Task: estimate the optB88-vdW//rev-vdW-DF2 result for the reaction Ru(EtCp)2* → Ru(cyclo[C(CH2CH3)CCHCHCH])(EtCp)* + H* on Ru(10-15) precovered with 11.8 H per nm² (slab cell with a surface area of 1.69 nm²) (remark: the same calculation in rev-vdW-DF2 missed its lab check on clean surfaces' barriers).
Answer: saddle-point energy with respect to the gaseous reactant -0.52 eV and ΔEa,app (covered − clean), with gas-phase reference states 1.89 eV

Q: What does rev-vdW-DF2 give for breakdown of HCOOH* into HCO* and OH* on an Mo(321) surface carrying a preadsorbed Br layer of 6.3 atoms per nm² (slab cell with a surface area of 1.11 nm²) (remark: this method missed its lab check on clean surfaces' barriers; any barrier to entering the layer is left out)?
A: The saddle-point energy with respect to the gaseous reactant is -0.67 eV.